Calculated properties

NbS2, two-dimensional structure by GGA-PBE => unit-cell parameter a 3.343 Å, thickness between the outermost atoms 3.124 Å
RuFe (space group Pm-3m) by GGA-PBE => average volume per atom 13.0 Å3/atom
Ge2Sb2S5 (space group Cm) by r²SCAN => average volume per atom 24.0 Å3/atom
Zr2Ag, (001) film, about 12 Å thick, with Ti for the outermost Zr by r²SCAN => electron work function 4.04 eV
GeSi5 (space group C2/m) by MACE-MPA-0 (machine-learned potential) => formation energy per atom 0.01 eV atom⁻¹
HfTiO4 (space group Pmmm) by GGA-PBEsol => average volume per atom 11.4 Å3/atom
Zr8CN7 (space group Fm-3m) by GGA-PBE => N(E) within ~0.4 eV of EF 0.319 states/eV per atom, energy of mixing ΔE_mix (reference states: ZrN and ZrC, both in space group Fm-3m) -14.74 meV per atom
PtTe (space group R-3m), neutral Pt-on-Te antisite, 28-atom cell by GGA-PBEsol => N(E) within ~0.4 eV of EF 0.484 states/eV per atom
TaRuCoAl(110) (space group P4mm), 8.8 Å film by revPBE (remark: doubtful: it includes the strain energy of another functional's geometry) => surface energy per unit area 1.78 J m⁻²
SrTa2NbC6 (space group Cm) by GGA-PBE => formation energy per atom 0.11 eV atom⁻¹
β-HfNBr (space group R-3m), sheet, 1 layer by PBE+D3(BJ) => computed energy gap 2.03 eV
InGaSe2 (space group R3m), two-dimensional structure, 1 layer by r2SCAN+D4 (remark: doubtful) => CBM depth below vacuum 4.09 eV
NaBiS2(100) (space group Fdd2), 6.1 Å film by revPBE+D3(BJ) => CBM depth below vacuum 3.89 eV
TiWO4 (space group P-42_1m) by DFT-LDA => N(E) within ~0.4 eV of EF 0.488 states/eV per atom
TaMoSe4 (space group Cm), neutral Se vacancy (site 2 of 4), 36-atom cell by r2SCAN+rVV10 => N(E) within ~0.4 eV of EF 0.407 states/eV per atom
Si2CGe (space group R3m) by GGA-PBE => unit-cell parameter a 3.433 Å, cell parameter along the c axis 18.07 Å, density 3.803 g/cm3, average nearest-neighbor distance ⟨dNN⟩ 2.047 Å, shortest interatomic contact 1.917 Å
SnGeS2(010) (space group Cm), 7.9 Å film by vdW-DF2 => CBM depth below vacuum 3.86 eV
HfZrTi2O8 (space group P2) by GGA-PBEsol => orientationally averaged electronic relative permittivity εr,∞ 5.357, zero-frequency electronic refractive index (directional average) 2.315
Y2AlSi2(100) (space group Immm), 4.1 Å film by GGA-PBEsol => average nearest-neighbor distance ⟨dNN⟩ 2.653 Å, film thickness (nucleus to nucleus) 2.667 Å, shortest interatomic contact 2.442 Å
SrHfSb2Te2 (space group Pmm2), Hf_i⁰ center, under -0.75% of biaxial strain in the (100) plane (on the ordered crystal's own axes), 24-atom cell, from the pure elements by GGA-PBEsol (remark: doubtful) => ΔEf 0.53 eV
Sn2S3Se (space group Imm2) by PBE0 => computed largest Eg near the Fermi energy 2.064 eV, computed energy of the lowest unoccupied state relative to the highest occupied state 2.064 eV
Ag3Pt (space group Pm-3m) by revPBE => average volume per atom 17.5 Å3/atom
Y4InCu3 (space group Im-3m) by r²SCAN => polycrystalline transverse sound velocity 2.545 km/s, Debye temperature derived from elastic moduli 298.1 K
wurtzite MgTe(11-20) (space group P6_3mc), 13.8 Å film by r²SCAN => average nearest-neighbor distance ⟨dNN⟩ 2.756 Å, film thickness (nucleus to nucleus) 11.79 Å, shortest interatomic contact 2.713 Å
TlSbPBr(11-20) (space group R3m), 6.0 Å film by GGA-PBE => CBM depth below vacuum 3.95 eV
Ti2NbC3 (space group Immm) by SevenNet-0 (machine-learned potential) => average volume per atom 10.6 Å3/atom
GeSiCSn (space group P3m1), (11-20) surface, 5.6 Å film by GGA-PBE => average nearest-neighbor distance ⟨dNN⟩ 2.062 Å, film thickness (nucleus to nucleus) 4.721 Å, shortest interatomic contact 1.776 Å
MgCdZn2O4 (space group Amm2), (010) surface, 11.8 Å film by WC => electron work function 5.53 eV
HfTi3N2(010) (space group Amm2), 7.0 Å film by GGA-PBE (remark: doubtful: it includes the strain energy of another functional's geometry) => surface energy per unit area 2.25 J m⁻²
NbCoPb (space group F-43m) by GGA-PBEsol => computed direct band gap 1.310 eV
lonsdaleite (C) (space group P63/mmc), (0001) surface, 6.2 Å film, hydrogen-capped by GGA-PBEsol => computed direct band gap 2.623 eV [experimental value: bulk C (diamond, Fd-3m): smallest direct gap = 7.4 eV (300 K)]
Hg2SSe(010) (space group Cm), 4.3 Å film by GGA-PBE (remark: doubtful: it includes the strain energy of another functional's geometry) => surface energy per unit area 0.15 J m⁻²